With r²SCAN+rVV10 on rescaled r²SCAN geometries, we obtain for C_i diffusion in VSi2 (vanadium disilicide) (P6222, #180) (remark: not checked against measurements; reaching this path from the most stable site may cost more) an E_m (3D diffusion, without ZPE) of 1.46 eV and a ZPE-corrected 3D migration barrier (ZPE from r2SCAN) of 1.44 eV.
Calculations on Ir_i in β-trisilicon tetranitride (charge -2, spin 1/2, about C3h symmetry, nucleus: Si with 4 N at 1.72 to 1.74 Å, 6.05 Å from the atom with the most spin, mean of 6 alike) with PBEsol on HSE06 geometries (remark: this charge is never the stable one) yield a Voronoi spin population of the atom of 0.000 electrons.